First-principles data

rMS-RPBEl predicts that the neutral boron interstitial in Ag7Al (No. 2) (Ag-rich limit, 24-atom supercell) (remark: doubtful: it includes the strain energy of another functional's geometry) has a formation energy of 2.06 eV. TASK predicts that the (100) surface of NaO2Cl (No. 15) (11.6 Å slab) has an electron affinity of 1.33 eV. HSE06 hybrid DFT predicts that the (010) surface of Ag3Al5 (No. 8) (7.3 Å slab) has a work function of 4.11 eV. DFT-LDA gives Ti substituting for Sc (next to 2 As, 3 Sb and 1 Te) in Sc4Sb2AsTe (P2/m) (1 in 16) (remark: doubtful: it includes the strain energy of another functional's geometry) a substitution energy of 1.63 eV. PET-OMat-S (machine-learned potential) gives the (110) surface of CsRb4Br5 (I4/mmm) (10.4 Å film) a surface energy of 0.08 J/m². DFT (PBEsol) predicts that Li2Ta3N5 (C2/m) has a density of states within about 0.4 eV of the Fermi level of 0.177 states/eV per atom. r2SCAN meta-GGA predicts that a neutral selenium vacancy (next to 4 Pb and 2 Sn) in Pb3SnSe3Te (No. 38) (32-atom supercell) has a mean outward shift of the defect site's first shell of neighbours of -0.077 Å and a largest shift of a host atom of 0.165 Å. r2SCAN meta-GGA gives a neutral zirconium vacancy in Zr2TiGeO8 (No. 21) (48-atom supercell, referenced to the pure elements) a formation energy of 16.48 eV. HSE06 hybrid DFT predicts that copper substituting for iridium (next to 1 Cr and 11 Ir) in CrIr8 (No. 139) (1 out of 24) (remark: doubtful: it includes the strain energy of another functional's geometry) has a substitution energy of 0.78 eV. r2SCAN+SOC predicts that sodium substituting for titanium (6-fold site) in epsilon-TiO (1 out of 18) has a density of states within about 0.4 eV of the Fermi level of 0.219 states/eV per atom. DFT (PBEsol) gives zinc substituting for chromium (site 2 of 3) in Cr2Se3 (No. 163) (1 out of 16) a density of states within about 0.4 eV of the Fermi level of 0.369 states/eV per atom, a net spin moment of the cell of 44.02 μB and a largest spin moment on one atom of 2.941 μB. HSE12 predicts that Co2NiAl5 (No. 107) has a density of states within about 0.2 eV of the Fermi level of 0.349 states/eV per atom. r2SCAN meta-GGA gives the (10-10) surface of YPo (No. 225) (3.8 Å slab) a density of states within about 0.2 eV of the Fermi level of 0.790 states/eV per atom. r2SCAN+D3(BJ)-ATM predicts that a neutral Sn vacancy in SrAu4Sn (F-43m) (24-atom cell, from the pure elements) (remark: doubtful) has a formation energy of 0.39 eV. r2SCAN meta-GGA gives the (100) surface of CuAsSe (No. 62) (5.8 Å slab) a work function of 4.52 eV. HSE06@PBE gives a sheet of SnGeSSe (P21/m) (2 layers) an electron affinity of 3.69 eV. r2SCAN meta-GGA gives In5BAs6 (No. 6) a lattice constant a of 7.246 Å, a lattice constant b of 4.169 Å, a lattice constant c of 10.23 Å, a density of 5.558 g/cm³, a mean distance to the nearest neighbour of 2.453 Å and a β of the conventional cell of 90.56 °. r2SCAN meta-GGA predicts that InN (F-43m) has a lattice constant a of 4.999 Å. Experiment gives it a = 4.98 Å (3C, 298 K). DFT (PBEsol) gives Li5CaZn5Sn (No. 8) (remark: doubtful: the cell and its end members may not have kept one structure) an energy of mixing from Ca6Zn5Sn and Li6Zn5Sn in the Immm structure of 39.02 meV/atom. DFT (PBEsol) gives CaZr2Ir2 (No. 69) a volume of 21.9 Å³ per atom. rVV10 predicts that a nanosheet of Bi2Sb4Se4Te5 (No. 8) (1 layer thick) (remark: doubtful) has an electron affinity of 4.79 eV. DFT (PBEsol) predicts that Sb substituting for Se (site 2 of 4) in Hg5Zn2Se7 (P1) (1 in 14) has a theoretical gap between filled and empty levels of 0.000 eV. DFT-LDA predicts that Al2O3 (No. 60) has a theoretical widest gap near the Fermi level of 5.629 eV and a theoretical gap between filled and empty levels of 5.629 eV. In experiments on Al2O3 (phase not stated), the band gap is 8.8 eV (direct). DFT (PBEsol) gives a neutral aluminum vacancy in BaMnAl3 (No. 221) (40-atom supercell) a density of states within about 0.4 eV of the Fermi level of 0.489 states/eV per atom and a spin polarisation near the Fermi level of -18.23 %.